monoclinic yttrium niobate (No. 13), (001) surface plane, 8.0 Å thick by PBE0@PBE -> ionization energy 8.79 eV
cubic scandium mononitride, (001) surface plane, 8.9 Å thick by DFT (r2SCAN) -> ionization energy 3.65 eV
hexagonal lanthana (No. 164), (0001) surface plane, 18.6 Å thick by RPBE+D3 -> ionization energy 5.38 eV
tetragonal zirconium dioxide, (100) surface plane, 8.9 Å thick by HSE06@PBE -> ionization energy 6.23 eV
cobalt bromide, 2D sheet by DFT (r2SCAN) -> ionization energy 6.72 eV
Ga5NP3As (Imm2), (100) surface, 7.5 Å film by DFT (PBEsol) -> ionization energy 4.95 eV
α-vanadium(V) oxide (No. 59), 2D sheet, number of layers: 2 by DFT (LDA) -> ionization energy 9.10 eV
cubic gallium(III) nitride, (110) surface plane, 6.4 Å thick by HSE06@PBE -> ionization energy 6.65 eV; vs measured: GaN (P63mc): ionisation energy = 7.5 eV (p-type; sum of electron affinity and band gap)
hexagonal Ga2SeS (No. 186), 2D sheet, number of layers: 4 by HSE06@PBE (remark: doubtful) -> ionization energy 5.36 eV
orthorhombic PdSr2O3 (No. 71), (001) surface plane, 12.7 Å thick by DFT (r2SCAN) -> ionization energy 2.97 eV
LiInO2 (I41/amd), (001) surface, 4.8 Å film by PBE+D3(BJ) -> ionization energy 5.28 eV
2H-CdI2 (P-3m1), sheet, 2 layers by LAK -> ionization energy 6.57 eV